Computed values

r²SCAN run on orthorhombic Hg₃ZnS₂Te₂ (Pmm2, #25), -1.2% biaxial strain in the (001) plane finished: V/N = 29 Å^3/atom